Formula  Space group  System  Theory  Remark  Result
BiK6Na6P3  Cm  -  DFT-HSE06  -  calculated minimum direct band gap 0.612 eV
Cd4LaZn  Pmma  in the unit cell of Mg4LaZn  DFT-PBEsol  -  mean nearest-neighbour (NN) spacing 2.862 Å; mean distance between the Cd site and its first-shell neighbors 3.201 Å
MnI3  P63/mcm  -  PBEsol+SOC  -  largest on-site spin moment 3.821 μ_B; maximum absolute local orbital moment 0.095 μ_B
CrPt6Sn  P4/mmm  -  DFT (LDA)  doubtful: it includes the strain energy of another functional's geometry  ΔHf -0.24 eV atom⁻¹
Cd2HgS2Se  Imm2  -  Stillinger-Weber (force field)  -  lowest ω_opt(Γ) (< 0 if imaginary) 77.45 1/cm
Hf3Si4Ta3  Amm2  -  MS1  -  DOS within ~0.2 eV of EF 0.297 states/eV per atom
Hf2TaW6  C2/m  -  DFT-PBEsol  -  calculated E_gap 0.00 eV
Te4Ti3  P63/m  -  rMS-RPBEl  doubtful: it includes the strain energy of another functional's geometry  ΔHf -0.78 eV atom⁻¹
CInNbZr  P-3m1  -  OFR2  -  V/N 16.8 Å³/atom
AlCrGa2Rh4  P4/mmm  -  DFT-HSE06  -  calculated E_gap 0.00 eV
CoMnO4  P21  -  DFT (LDA)  doubtful  DOS within ~0.4 eV of EF 0.554 states/eV per atom; spin polarisation of the electronic states near the Fermi level 64.69 %; largest on-site spin moment 2.501 μ_B
Al7As3Bi4  R3m  -  DFT-PBEsol  -  calculated E_gap 0.00 eV